DFT results

Ni(CH3N(CH3)CH2CHN(CH3)CH3) moiety bound to the (111) face of elemental nickel
functional: RPBE//rev-vdW-DF2
remark: the same calculation in rev-vdW-DF2 missed its lab check
formation energy relative to Ni(s), CH4(g), NH3(g) and H2(g): 8.06 eV

V–Hg pair (neutral atoms, isolated), lowest electronic state found, classical scattering by the repulsive part of the potential, by centre-of-mass energy
functional: scalar-relativistic PBE0
remark: not checked against measurements
momentum-transport cross section for collisions at 100 eV: 4.62 Å²
momentum-transport cross section for collisions at 300 eV: 2.86 Å²
momentum-transport cross section for collisions at 1000 eV: 1.60 Å²
momentum-transport cross section for collisions at 3000 eV: 0.865 Å²